Calculated properties

## Cu3Ni3Sn2 in Pm, (010) in-plane biaxial strain of -2.4%
PET-MAD-S 1.6 (machine-learned potential) results
energy relative to the unstrained cell: 12.32 meV/atom
mean in-plane stress, positive in tension: -6.619 GPa